Na₂LiRhH₆ [P3̄m1], neutral lithium vacancy defect, 60-atom host supercell, chemical potentials taken from the elemental phases
functional: HSE06
remark: doubtful: it includes the strain energy of another functional's geometry
formation energy: 4.76 eV

Y₃NiGa₃Si₂ [P31m], neutral silicon-on-gallium antisite, 27-atom host supercell, chemical potentials taken from the elemental phases
functional: HSE06
remark: doubtful: it includes the strain energy of another functional's geometry
formation energy: 0.44 eV

In₂Ga₄Te₅Se, neutral selenium-on-tellurium antisite (site 5 of 5) in a sheet, 36-atom host supercell, chemical potentials taken from the elemental phases
functional: r2SCAN
formation energy: -0.39 eV

ordered Mg₀.₂Hg₀.₈S₀.₂Te₀.₈ [Imm2], neutral sulfur vacancy defect, 50-atom host supercell, chemical potentials taken from the elemental phases
functional: PBEsol
formation energy: 1.82 eV

InGa₆P₂As₅ [Cm], neutral gallium vacancy defect (site 6 of 6), 42-atom host supercell, chemical potentials taken from the elemental phases
functional: PET-OMAD-S (machine-learned potential)
formation energy: 2.95 eV

CoPt₂Al₄ [R3̄m], neutral platinum vacancy defect, 28-atom host supercell, chemical potentials taken from the elemental phases
functional: PBEsol
formation energy: 3.41 eV

CrZr₂TaC₄ [Cmmm], neutral carbon vacancy defect (next to 1 Cr, 1 Ta and 4 Zr), 32-atom host supercell, chemical potentials taken from the elemental phases
functional: PBEsol
formation energy: 0.52 eV

ZrRu₆P₄ [P6̄m2], neutral phosphorus vacancy defect (6-fold site), 33-atom host supercell, chemical potentials taken from the elemental phases
functional: r2SCAN
formation energy: 4.22 eV

Ba₂SiS₄ [Ama2], neutral barium vacancy defect (11-fold site), 28-atom host supercell, chemical potentials taken from the elemental phases
functional: MACE-MPA-0 (machine-learned potential)
formation energy: 4.86 eV

ordered Y₃Sc₀.₅Al₀.₅N₄ [R3̄m], neutral scandium-on-yttrium antisite (site 3 of 3), 48-atom host supercell, chemical potentials taken from the elemental phases
functional: r2SCAN
formation energy: -0.43 eV

Sc₃Hf₄Zr₄ [P1̄], neutral hafnium vacancy defect (next to 6 Hf, 1 Sc and 5 Zr), 44-atom host supercell, chemical potentials taken from the elemental phases
functional: PBEsol
formation energy: 2.15 eV

In₆GaNAs₆ [Cm], neutral indium vacancy defect (site 5 of 6), 42-atom host supercell, chemical potentials taken from the elemental phases
functional: MACE-MPA-0 (machine-learned potential)
formation energy: 2.09 eV

TiMoSi₂C₄ [P3m1], neutral silicon vacancy defect (site 2 of 2), 32-atom host supercell, chemical potentials taken from the elemental phases
functional: r2SCAN
formation energy: 4.01 eV

ordered Sc₀.₃₇₅Ga₀.₁₂₅Al₀.₅N [Cm], neutral native scandium interstitial, 32-atom host supercell, chemical potentials taken from the elemental phases
functional: MS1
remark: doubtful: it includes the strain energy of another functional's geometry
formation energy: 5.34 eV

Ta₃Mo₃Al₂C₄ [P3̄m1], neutral molybdenum vacancy defect (3-fold site), 48-atom host supercell, chemical potentials taken from the elemental phases
functional: r2SCAN+SOC
formation energy: 1.19 eV

Sr₃NbFe₂O₉ [P3̄m1], neutral niobium-on-strontium antisite (site 2 of 2), 45-atom host supercell, chemical potentials taken from the elemental phases
functional: PBEsol
remark: doubtful
formation energy: 2.39 eV

Ba₃MgLa₃Se₈ [R3̄m], neutral lanthanum-on-barium antisite, 30-atom host supercell, chemical potentials taken from the elemental phases
functional: PET-OMAD-S (machine-learned potential)
formation energy: 0.26 eV

ordered Ga₀.₈₇₅Al₀.₁₂₅Sb [Pmm2], neutral gallium vacancy defect (site 1 of 5), 32-atom host supercell, chemical potentials taken from the elemental phases
functional: r2SCAN+D3(BJ)-ATM+SOC
remark: doubtful: it includes the strain energy of another functional's geometry
formation energy: 2.45 eV

MgZn₂S₂Te [P3m1], neutral magnesium vacancy defect, 54-atom host supercell, chemical potentials taken from the elemental phases
functional: PBEsol
remark: doubtful
formation energy: 3.89 eV

Y₃MnAl₃Ge₂ [P6̄2m], neutral aluminum vacancy defect, 27-atom host supercell, chemical potentials taken from the elemental phases
functional: PET-OMat-S (machine-learned potential)
remark: not the ground state
formation energy: 2.04 eV

ordered SnPtS₂.₅Se₁.₅ [Pm], neutral tin vacancy defect (next to 5 S and 1 Se), 24-atom host supercell, chemical potentials taken from the elemental phases
functional: rVV10
formation energy: 4.67 eV

Sc₃PtC [Imma], neutral platinum-on-scandium antisite (15-fold site), 30-atom host supercell, chemical potentials taken from the elemental phases
functional: PBEsol
formation energy: -0.08 eV

Ga3Al3As4Sb2 [P3m1], neutral Ga-on-Al antisite (site 3 of 3), 48-atom cell, from the pure elements
functional: MACE-MPA-0 (machine-learned potential)
formation energy: 0.06 eV

Ba₂BiNbO₆ [R3], neutral native barium interstitial, 30-atom host supercell, chemical potentials taken from the elemental phases
functional: MACE-MPA-0 (machine-learned potential)
formation energy: 1.40 eV